Computed values

* MgCdS2 [P3m1], In incorporated on the Cd sublattice (In(Cd)) (site 2 of 3), 1 in 9: LDA (remark: doubtful: it includes the strain energy of another functional's geometry) substitution energy 1.03 eV
* MgCu9In2 [C2/m], neutral C interstitial, 36-atom cell, from the pure elements: vdW-DF2 (remark: doubtful: it includes the strain energy of another functional's geometry) defect formation energy 2.95 eV